According to r²SCAN+rVV10 shifted to the HSE06 gap, Bi1 Np1 Rb2 S4 (space group P2/m) has a calculated absorption edge offset above E_g of 0.17 eV, an absorption threshold for vertical transitions at α = 10 μm⁻¹ of 4.14 eV, an α_dir(589 nm) of 1.2 per μm and a photovoltaic efficiency limit of a 0.5 μm film from direct optical transitions of 19.7 %.
At the r2SCAN meta-GGA level, PrOsPO (space group P4/nmm) shows an average net Bader charge per Pr atom of 2.08 e, an average net Bader charge per Os atom of -0.25 e, an average net Bader charge per P atom of -0.44 e and an average net Bader charge per O atom of -1.39 e.